| compound | case | functional | remark | base-10 logarithm of the reverse rate coefficient in s⁻¹ at 400 °C | decadic logarithm of the reaction probability per incident molecule at 400 °C |
|---|---|---|---|---|---|
| clean tungsten (110) surface | reaction MoCl5 → MoCl4* + Cl* at a full inhibitor layer of octylphosphonic acid (bound by OctPO3H2 → PC8H18O3* + ½ H2; 5.4 per nm²), 1.48 nm² cell, gas at 10 Pa | transition-state theory on optB88-vdW//r2SCAN+rVV10 | not checked against measurements; an inhibitor lifts off the surface, over an unknown barrier; each molecule is taken to wait as the bound ion; from a constrained structure, not a true saddle; includes a rearrangement of the surface; the inhibitors move aside, over an unknown barrier; the top may be a constrained point on the way into the layer; with estimated vibrations | -3.7 | -11.6 |